Simulation summary

orthorhombic RhNiAl₂ in Cmmm, orthorhombic / PBEsol / ΔE_f: -0.84 eV atom⁻¹
V5TaIr2 in P-4m2 / HSE06 (remark: doubtful: it includes the strain energy of another functional's geometry) / ΔE_f: -0.60 eV atom⁻¹
rhombohedral AuVO₃ in R3̄, rhombohedral / BLYP / ΔE_f: -1.59 eV atom⁻¹
Cd2Si2Bi3Sb in C2 / TM (remark: doubtful: this method may have relaxed the cell to another structure than the given one) / ΔE_f: 0.27 eV atom⁻¹
Zn2SnGeAs4 in I-4 / r2SCAN / ΔE_f: -0.24 eV atom⁻¹
cubic BaF₂ in Fm3̄m, cubic, C2/m before relaxation / r2SCAN / ΔE_f: -4.21 eV atom⁻¹ [lab value: formation enthalpy -286.9 kcal/mol (single crystal, 298 K)]
monoclinic Cd₃STe₂ in C2, monoclinic / r2SCAN / ΔE_f: -0.52 eV atom⁻¹
monoclinic SrZnP in C2/m, monoclinic / r2SCAN+SOC / ΔE_f: -0.89 eV atom⁻¹
FeSi-type CrSi / HSE06 / ΔE_f: 0.25 eV atom⁻¹ [lab value: formation enthalpy -15 kcal/mol (298 K)]
trigonal Co₂SnGe₂ in P3̄m1, trigonal / BLYP / ΔE_f: 0.15 eV atom⁻¹
TiTa2C3 in Immm / TM / ΔE_f: -0.84 eV atom⁻¹
tetragonal Na₂LiSbS₄ in P4̄2m, tetragonal / TM / ΔE_f: -0.81 eV atom⁻¹
tetragonal CaPdNiP₂ in I4̄m2, tetragonal / LDA / ΔE_f: -0.92 eV atom⁻¹
rhombohedral ZnLa₂VO₆ in R3̄, rhombohedral / PBEsol / ΔE_f: -2.82 eV atom⁻¹
tetragonal BaCd₂AgGe in I4mm, tetragonal / r2SCAN / ΔE_f: -0.38 eV atom⁻¹
AlB3P2Bi2 in Cmm2 / r2SCAN-L / ΔE_f: 0.36 eV atom⁻¹
tetragonal Mg₅S₄Se in I4/mmm, tetragonal / SG4 / ΔE_f: -1.37 eV atom⁻¹
orthorhombic Zr₂CN in Pmma, orthorhombic / SevenNet-0 (machine-learned potential) / ΔE_f: -1.22 eV atom⁻¹
monoclinic HgZn₂Se₃ in Cc, monoclinic / PET-OMat-S (machine-learned potential) / ΔE_f: -0.53 eV atom⁻¹
trigonal IrAgCu₂Al₄ in P3m1, trigonal / AM05 (remark: doubtful: it includes the strain energy of another functional's geometry) / ΔE_f: -0.35 eV atom⁻¹
BeAgAuSiS4 in I-4 / PET-OMat-S (machine-learned potential) / ΔE_f: -0.48 eV atom⁻¹
tetragonal Ti₃RuCu₄ in P4/mmm, tetragonal / MACE-MPA-0 (machine-learned potential) / ΔE_f: -0.26 eV atom⁻¹
rhombohedral Cd₂Mg₂ZnSe₅ in R3m, rhombohedral / LDA / ΔE_f: -0.81 eV atom⁻¹
Mg6IrCu2 in P-3m1 / PET-OMAD-S (machine-learned potential) / ΔE_f: -0.05 eV atom⁻¹
tetragonal VFe₄ in I4/mmm, tetragonal / r2SCAN (remark: doubtful) / ΔE_f: -0.08 eV atom⁻¹
SrCaZnGa in F-43m / PBEsol / ΔE_f: -0.29 eV atom⁻¹
orthorhombic Al₄GaSb₄As in Imm2, orthorhombic / vdW-DF-cx (remark: doubtful: it includes the strain energy of another functional's geometry) / ΔE_f: -0.19 eV atom⁻¹
cubic Pt₂Mg₃In in Pn3̄m, cubic / HSE06 / ΔE_f: -0.68 eV atom⁻¹
ScNbO4 in C2/m / LDA / ΔE_f: -3.47 eV atom⁻¹
Cu2AlGaCl8 in C2 / PBEsol / ΔE_f: -1.08 eV atom⁻¹
La2InGa in Fm-3m / SevenNet-0 (machine-learned potential) / ΔE_f: -0.53 eV atom⁻¹
cubic Hf₄C₃N in Pm3̄m, cubic / BEEF-vdW / ΔE_f: -1.23 eV atom⁻¹